Calculated properties

bare Cu(100), surface Cu atom (bonded to 8 Cu, and to O of the adsorbate; 0.1 Å above the adsorbate-free surface's top heavy atom) beside intact adsorbed N2O, coverage 0.99 per nm² by r2SCAN on r2SCAN+rVV10 geometries (remark: at best metastable, as a reacted form is lower) → ground-state Bader charge of Cu 0.24 e, Bader charge on core-ionised Cu, counting the hole's positive charge 0.72 e
S adsorbed on clean Ru(10-10), coverage 17.4 nm⁻², removal of one surface atom as Ru(g), 0.92 nm² cell by RPBE//r2SCAN+rVV10 (remark: not checked against measurements; a rebuilt layer, which a real surface needn't reach; an upper bound; r2SCAN+rVV10's magnetism here may be an artefact) → removal energy at the easiest site found, with any ligands taken from the surface 6.14 eV
cubic diamond (carbon), substitutional Co (CoC), charge -1, spin 1, about C3v symmetry, nucleus: C with 4 C at 1.52 to 1.56 Å, 2.49 Å from the atom with the most spin, mean of 3 alike by PBEsol on HSE06 geometries → ¹³C Fermi contact term a -3.87 MHz, dipolar part of the ¹³C hyperfine interaction, (A∥ − A_iso)/2 0.63 MHz, net spin within the atom's Voronoi cell 0.000 electrons
amorphous InGaZnO_x (In/Ga/Zn molar ratio 3/1/1), O atom (bonded to 3 In at 2.08 to 2.26 Å), defect-free, quenched sample 5 by DFT (r2SCAN) (remark: such values missed their lab check; a learned potential made the glass) → ¹⁷O C_Q -4.01 MHz, electric-field-gradient (EFG) asymmetry η 0.79
bixbyite In2O3 (Ia-3), Si on In's site, S6-symmetric In site, charge +1 by HSE06 (partly with r2SCAN force constants) + T-matrix (remark: not checked against measurements; the defect's scattering is probably a little low; a charged defect's resonance can depend on the cell's size) → lowest phonon scattering resonance frequency (sharp or broad) from phase-shift analysis 4.1 THz
4H-silicon carbide, defect pair of Sc at the Si position and F at an interstitial site (Sc_{Si}–F_{i}), in its lowest form at each charge by DFT (r2SCAN) (remark: not checked against measurements) → (1+/0) defect level above the top of the valence band 0.20 eV, pressure dependence of the (+1/0) level above E_V, d(E_T − E_V)/dP 6 meV/GPa, pressure coefficient of the depth of the (+1/0) charge transition level below the conduction band edge -4 meV/GPa
SiH3CH3(ads) on TiSi2(111) (C54 phase, Si termination) with a precoverage of 8.8 Si/nm², 1.36 nm² cell by RPBE//rev-vdW-DF2 (remark: the same calculation in rev-vdW-DF2 missed its lab check on clean surfaces) → adsorbate binding energy (negative = attractive) 0.18 eV
monoclinic Ga2O3, Ga-site Tc, charge +3, spin 1/2, on the Ga site with 4 O at a mean 1.84 Å, about Cs symmetry, nucleus: Ga with 6 O at 1.87 to 2.18 Å, 3.35 Å from the atom with the most spin by r2SCAN on HSE06 geometries → ⁶⁹Ga quadrupole coupling constant 8.07 MHz, net spin within the atom's Voronoi cell 0.002 electrons